gas-phase reaction TaCl4(StBu) → TaCl4 + StBu / PBE0-D3(BJ) / initial-state Ta-S bond length for the ligand that is lost 2.314 angstrom / total bond order to the leaving ligand (Wiberg-Mayer analysis) 1.24 / relaxed force constant of the cleaved bond, before cleavage 217 N/m / q_Bader(leaving ligand) in the reactant -0.31 e / De (frozen fragment geometries) 359 kJ mol⁻¹
gas-phase reaction TaCl4(SMe) → TaCl4 + SMe / PBE0-D3(BJ) / initial-state Ta-S bond length for the ligand that is lost 2.342 angstrom / total bond order to the leaving ligand (Wiberg-Mayer analysis) 1.17 / relaxed force constant of the cleaved bond, before cleavage 223 N/m / q_Bader(leaving ligand) in the reactant -0.34 e / De (frozen fragment geometries) 343 kJ mol⁻¹